Within DFT-LDA, ordered Sn0.5Si0.5O2 [P2_1] is found to have a calculated band gap of 3.01 eV.

Within GGA-PBEsol, Nb2TiVS8 (niobium titanium vanadium sulfide) [Cm] (under biaxial strain of +3% in the (001) plane, other dimensions fixed) is found to have a density of states within about 0.4 eV of the Fermi level of 0.483 states/eV per atom, a spin polarisation near the Fermi level of 28.09 %, a largest spin moment on one atom of 1.094 μB, an energy relative to the unstrained cell of 19.85 meV/atom and a mean in-plane stress, positive in tension of 4.682 GPa.

1T-titanium diselenide (pressure: 4.5 GPa) was studied in PBE+D3(BJ), where its lowest optical phonon at the zone centre (negative if imaginary) equals 147.7 cm⁻¹.

Within r²SCAN, ordered AlAs0.5Sb0.5 [R3m] (remark: without LO-TO splitting) is found to have a highest zone-center phonon frequency of 365 cm-1.

ScNbPb2F6 (scandium niobium lead fluoride) [Amm2] was studied in rVV10, where its formation energy equals -2.45 eV/atom.

Within GGA-PBE, MgGaCH [P4/mmm] (in the MgAlCH lattice) is found to have a density of states within about 0.2 eV of the Fermi level of 0.117 states/eV per atom.

Within PET-OMat-S (machine-learned potential), SrTi2GeO6 [P4/mmm] (pressure: 2 GPa) is found to have a volume of 11.9 Å³/atom.

Within HSE, BaSr2Zr3O9 (barium strontium zirconium oxide) [P-3m1] (in the BaSr2Ti3O9 lattice) is found to have a calculated band gap of 5.12 eV.

Cd4S2SeTe [P3m1] (P3m1 order with 20% unlike pairs) was studied in GGA-PBEsol, where its lattice constant a equals 4.267 Å, its lattice constant c equals 14.00 Å, its density equals 5.417 g/cm³ and its mean distance to the nearest neighbour equals 2.577 Å.

Within DFT-LDA, MoP [P-6m2] is found to have a lowest optical phonon at the zone centre (negative if imaginary) of 418.4 cm⁻¹.

Within GGA-PBEsol, RbLaSn2O6 (rubidium lanthanum tin oxide) [P4/mmm] is found to have a lowest optical phonon at the zone centre (negative if imaginary) of 17.04 cm⁻¹, a mean electronic relative permittivity of 4.793 and a long-wavelength refractive index (mean over directions) of 2.189.

ordered Si0.5Ge0.25Sn0.25 [P-4m2] ((001) biaxial strain, ε = -2%) was studied in revPBE, where its energy relative to the unstrained cell equals 7.510 meV/atom and its mean in-plane stress, positive in tension equals -2.416 GPa.

MnNiSbI [P3m1] was studied in GGA-PBEsol, where its net magnetic moment equals 0.81 μB/atom.

A freestanding sheet of Bi3Sb3Se2STe6 (+4.5% in-plane uniaxial strain perpendicular to the shortest lattice vector, other dimensions fixed) was studied in PET-OMAD-S (machine-learned potential), where its energy relative to the unstrained cell equals 8.014 meV/atom and its uniaxial stress, positive in tension equals 1.821 N/m.

2H-WSe2 [P63/mmc] (+0.5% biaxial strain in the (0001) plane) was studied in PBE+D3(BJ), where its calculated band gap equals 0.86 eV. Experiment gives unstrained WSe2 (P63/mmc) a band gap of 1.22 eV (indirect).

Within GGA-PBEsol, Sn2Si2CGe3 [Amm2] (+1% axial strain in the [010] direction) is found to have a density of states within about 0.2 eV of the Fermi level of 0.189 states/eV per atom, an energy relative to the unstrained cell of 0.328 meV/atom and a uniaxial stress, positive in tension of 0.627 GPa.

CaMn2F8 [I422] was studied in PBE+U, where its net magnetic moment equals 0.00 μB/atom.

Within r²SCAN, Sc2InAl2N5 [C2/m] is found to have a density of 5.225 g/cm³, a mean distance to the nearest neighbour of 2.115 Å, a lattice constant a of 5.354 Å, a lattice constant b of 15.52 Å, a lattice constant c of 5.333 Å and a β of the conventional cell of 109.4 °.

Within GGA-PBE, HfGeO4 (hafnium germanate) [I4_1md] (in the HfSnO4 lattice) is found to have a mean distance to the nearest neighbour of 2.007 Å and a mean distance from the Ge site to its 6 nearest neighbours of 2.042 Å.

Within PET-OMat-S (machine-learned potential), ordered Ge0.5Sn0.5O2 [F-43m] is found to have a longitudinal speed of sound in a polycrystal of 6.349 km/s, a transverse speed of sound in a polycrystal of 2.487 km/s and an elastic Debye temperature of 286.7 K.

Within GGA-PBE, HfWVC3 (hafnium tungsten vanadium carbide) [P-3m1] is found to have a lattice constant a of 3.108 Å, a lattice constant c of 15.23 Å, a density of 11.71 g/cm³, a mean distance to the nearest neighbour of 2.176 Å, a shortest distance from C to its first shell of neighbours of 2.116 Å and a longest distance from C to its first shell of neighbours of 2.279 Å.

Within PET-OMat-S (machine-learned potential), MnNbO4 (manganese niobium oxide) [Cmmm] (remark: not the ground state) is found to have a volume of 12.0 Å³/atom.

TiTaSi [Pnma] (on the lattice of HfTaSi) was studied in PW91, where its density of states within about 0.4 eV of the Fermi level equals 0.636 states/eV per atom.

Within GGA-PBEsol, MgSb2 [P21/m] is found to have a density of states within about 0.2 eV of the Fermi level of 0.330 states/eV per atom.